Task: estimate the PET-MAD-S 1.6 (machine-learned potential) result for AlZn2Sr2 [Immm, no. 71].
Answer: VRH shear modulus G 20.05 GPa, Hill Young's modulus EH 51.01 GPa, Poisson's ratio (Voigt–Reuss–Hill average) 0.272, polycrystalline longitudinal elastic wave velocity vl 3.910 km s⁻¹, speed of sound (shear waves, polycrystal) 2.187 km s⁻¹ and Debye temperature from elastic constants 243.5 K

Task: estimate the HSE06 hybrid DFT result for SnGe3C2 [P3m1, no. 156] (-1.6% equibiaxial strain in (0001)).
Answer: DOS within ~0.2 eV of EF 0.128 states/eV per atom, strain energy 6.479 meV/atom and average in-plane normal stress (+ tensile, − compressive) -3.659 GPa

Task: estimate the SevenNet-l3i5 (machine-learned potential) result for Ba3GeO5 [P-43m, no. 215].
Answer: VRH shear modulus G 23.77 GPa, Hill Young's modulus EH 64.15 GPa, second-order elastic constant C11 92.29 GPa, second-order elastic constant C12 60.28 GPa, second-order elastic constant C44 30.99 GPa and Poisson's ratio (Voigt–Reuss–Hill average) 0.349

Task: estimate the HSE06 hybrid DFT result for InAu3 [P4/mmm, no. 123].
Answer: lowest zone-center optical phonon frequency (negative if imaginary) 52.17 cm⁻¹

Q: What does WC give for NiAs-type barium monoxide [P6_3/mmc, no. 194] (-1.2% [1-100] uniaxial strain)?
A: The lowest zone-center optical phonon frequency (negative if imaginary) is 84.52 cm⁻¹.

Q: What does vdW-DF3-opt1 give for Mg2RbCsP2 [P4mm, no. 99] (remark: without LO-TO splitting)?
A: The highest phonon wavenumber at q = 0 (without LO–TO splitting) is 332 cm⁻¹.

Q: What does HSE06 hybrid DFT give for BaSrPd2Zn2 [P-3m1] (remark: without LO-TO splitting)?
A: The highest phonon wavenumber at q = 0 (without LO–TO splitting) is 167 cm⁻¹.

Q: What does PET-OMAD-S+D3(BJ) (machine-learned potential) give for InGaAlAs3 [Imm2]?
A: The Debye temperature from elastic constants is 283.2 K.

Task: estimate the DFT-LDA result for K2Na2HfTe4 [C222].
Answer: calculated band gap 1.61 eV

Task: estimate the HSE06 hybrid DFT result for In2Ag2TeSe3 [C2, no. 5].
Answer: calculated band gap 0.94 eV

Q: What does r²SCAN+rVV10 give for NbWS2Se2 [R3m, no. 160]?
A: The crystallographic density Dx is 6.902 g cm⁻³, the avg. NN distance rNN is 2.482 Å, the lattice parameter a is 3.318 Å, the cell parameter along the c axis is 37.77 Å and the average distance from the Nb site to its 6 nearest neighbors is 2.519 Å.

Task: estimate the HSE06 hybrid DFT result for CaSrBa2O4 [P2/m, no. 10].
Answer: calculated min. direct gap 3.615 eV

Task: estimate the GFN1-xTB (tight binding) result for Pb5Se4Te [R-3m, no. 166] (P = 4 GPa).
Answer: V/N 25.8 Å3/atom

Task: estimate the DFT-LDA result for AlNi2Mg [P4/mmm, no. 123].
Answer: DOS within ~0.2 eV of EF 0.480 states/eV per atom and Fermi velocity averaged over the Fermi surface 5.129 10⁵ m/s

Task: estimate the r2SCAN meta-GGA result for Cu2NiLa [R-3m, no. 166].
Answer: V/N 18.1 Å3/atom

Q: What does r²SCAN+rVV10 give for PoCl [C2/m, no. 12] (under biaxial strain of +2.25% in the (001) plane, other dimensions fixed)?
A: The calculated min. direct gap is 0.604 eV.

Q: What does mTASK give for PbGa2Br6 [R3, no. 146] (under biaxial strain of -4.5% in the (0001) plane, other dimensions fixed)?
A: The calculated band gap is 4.31 eV.

Q: What does DFT-LDA give for YLa5Cl6 [Cm, no. 8] (remark: doubtful: it includes the strain energy of another functional's geometry)?
A: The ΔHf is -1.58 eV/atom.

Q: What does MN15 give for AlInN2 [P3m1, no. 156] (P = 4 GPa)?
A: The calculated band gap is 3.82 eV.
In experiments on Al0.5In0.5N (alloy, wurtzite, P63mc), the optical gap is 2.56 eV (film, sputtered on sapphire, degenerate n-type 10^20-10^21 cm-3, Burstein-Moss shifted).

Q: What does r²SCAN+rVV10 give for Ni2PtMo [I-4m2, no. 119]?
A: The V/N is 12.7 Å3/atom.

Q: What does HSE06 hybrid DFT give for Nb2CuSb3 [P-4m2, no. 115] (-1.5% [001] uniaxial strain) (remark: without LO-TO splitting)?
A: The highest phonon wavenumber at q = 0 (without LO–TO splitting) is 240 cm⁻¹.

Q: What does PBEsol+SOC give for ReW2TaP4 [P-6m2, no. 187]?
A: The calculated band gap is 0.00 eV.

Q: What does PBEsol+DMFT give for Ba2FeInO6 [Fm-3m] (remark: not the ground state)?
A: The maximum dynamically screened moment of a d shell in the paramagnetic state is 2.972 Bohr magnetons and the largest equal-time local magnetic moment of any d shell is 3.224 Bohr magnetons.

Task: estimate the DFT-LDA result for Heusler Fe2MnSi (+1.5% uniaxial deformation along [001], cell otherwise fixed).
Answer: calculated band gap 0.00 eV